Simulation summary

r2SCAN meta-GGA predicts that the O 1s core level of betaII-lithium orthovanadate (reference: IrO2, in space group 136) has a binding energy relative to the valence band maximum of 527.75 eV, a core-level shift (CLS) of -2.25 eV, an initial-state contribution to the binding energy shift of -4.05 eV and a final-state screening contribution to the chemical shift of 1.80 eV.